Computed values

We ran DFT-PBEsol on barium technetium nitride (BaTcN3) [Cmcm, no. 63] and found that its E_f is -0.51 eV per atom.
We ran r²SCAN+D3(BJ) on Sn3SSe5 [R3, no. 146] and found that its E_f is -0.47 eV per atom.
We ran DFT (LDA) on tantalum zirconium carbide (TaZr3C4) [Pm-3m, no. 221] (remark: doubtful: it includes the strain energy of another functional's geometry) and found that its E_f is -0.91 eV per atom.
When cesium indium phosphide (Cs3InP2) [Ibam, no. 72] is calculated with DFT-r2SCAN, the E_f is -0.52 eV per atom.